Simulation summary

When [Co(H2PO4)2(H2O)4]+ in water (octahedral, singlet, ligand bound by 2 phosphoryl O, protonated at phosphoryl O ×4; ligand, in any protonation state: phosphate) is calculated with B3LYP-D4/C-PCM with no outer waters, the minimum Co–O_phosphoryl distance is 1.889 Å, the longest Co–O(phosphoryl) distance is 1.894 Å, the min. Co–water bond length is 1.922 Å and the length of the longest cobalt–water bond is 1.935 Å.